Task: estimate the hybrid DFT (HSE06) result for ordered CeNBr0.5Cl0.5 (P4mm).
Answer: net spin moment 0.0 μB per atom

Task: estimate the DFT (r2SCAN) result for Nd2Rh2AuSi3 (Amm2).
Answer: heat of formation -1.1 eV/atom